Simulation summary

1. ReWSe₄ (P6̄m2): DFT (LDA) (remark: doubtful: it includes the strain energy of another functional's geometry) energy of formation -0.35 eV per atom
2. Zn₆MgSe₇ (R3m), biaxial ε∥ = +0.8%, (0001) plane: PET-MAD-S 1.6+D3(BJ) (machine-learned potential) energy relative to the unstrained cell 1.117 meV/atom, mean in-plane stress, positive in tension 0.971 GPa
3. SnCs₂ICl₅ (I4mm), biaxial ε∥ = +3%, (100) plane: DFT-PBE mean electron mass 0.61 electron masses
4. M'-YTaO4 (P2/c), started as Pc: r²SCAN+rVV10 energy relative to the P2/c structure 0.00 meV/atom
5. VBiSe₄ (P6̄m2): PBE+D3(BJ) net moment 0.16 μB per atom
6. HfTeO₄ (Cmmm): DFT-PBE energy of formation -2.15 eV per atom
7. Sr₂CP₂Cl₂ (C2/m), biaxial ε∥ = -3%, (001) plane: PET-OMat-S+D3(BJ) (machine-learned potential) volume 25.9 Å³ per atom
8. Ag2CuAl (P3m1), +1.6% uniaxial strain along [11-20], other dimensions held: DFT-PBEsol mean distance to the nearest neighbour 2.626 Å, shortest distance from Cu to its first shell of neighbours 2.525 Å, longest distance from Cu to its first shell of neighbours 2.875 Å